Calculated properties

With r²SCAN+D3(BJ)-ATM, we obtain for AgCu₂I₄ (No. 111) a density of states N(E) averaged over approximately E_F ± 0.4 eV of 0.751 states/eV per atom.
Calculations on the (110) facet of CaYPt₂ (No. 225) (12.1 Å film) with r²SCAN+SOC (remark: doubtful: it includes the strain energy of another functional's geometry) yield a surface formation energy of 1.01 J m-2.